Computed values

Q: What does HSE06 give for YAg₃Sc₂S₆ (#12)?
A: The electronic part of the relative permittivity (ε_el) is 6.28, the refractive index n is 2.51, the optical anisotropy Δn is 0.150, the below-gap reflectance is 0.184 and the electronic dipole polarizability is 39.5 Å³ per formula unit.